At the DFT (LDA) level, InAlNSb (P3m1) (+2% uniaxial strain along [0001], other dimensions held) shows a density of states within about 0.2 eV of the Fermi level of 0.249 states/eV per atom, an energy relative to the unstrained cell of 4.080 meV/atom and a uniaxial stress, positive in tension of 2.965 GPa.
According to DFT-PBEsol, PbAuLiN2 (P-4m2, no. 115) has a density of states within about 0.2 eV of the Fermi level of 0.296 states/eV per atom.
At the DFT-PBEsol level, MoWZr2N4 (Cm, no. 8) (+0.5% biaxial strain in the (001) plane) shows a density of states within about 0.2 eV of the Fermi level of 0.297 states/eV per atom, an energy relative to the unstrained cell of 1.083 meV/atom and a mean in-plane stress, positive in tension of 3.224 GPa.
At the DFT-PBE level, NbW2GeSi5 (I4mm, no. 107) shows a density of states within about 0.2 eV of the Fermi level of 0.214 states/eV per atom.
According to AM05, PbSn4Ge3 (P3m1, no. 156) has a density of states within about 0.2 eV of the Fermi level of 0.152 states/eV per atom.
At the DFT-PBEsol level, AlGaNAs (P3m1, no. 156) (+2.4% uniaxial strain along [11-20], other dimensions held) shows a density of states within about 0.2 eV of the Fermi level of 0.095 states/eV per atom, an energy relative to the unstrained cell of 4.353 meV/atom and a uniaxial stress, positive in tension of 3.717 GPa.
At the r²SCAN+rVV10 level, WTiCN (R3m, no. 160) shows a density of states within about 0.2 eV of the Fermi level of 0.319 states/eV per atom and a mean Fermi velocity of 6.452 10⁵ m/s.
At the DFT-PBEsol level, body-centered cubic Ta shows a density of states within about 0.2 eV of the Fermi level of 1.310 states/eV per atom, a mean Fermi velocity of 6.089 10⁵ m/s, a Drude plasma energy (mean over directions) of 9.061 eV and a resistivity times mean free path, ρλ (mean over directions) of 4.141 10⁻¹⁶ Ω m². Experiment gives it a plasma energy of 6.2 eV.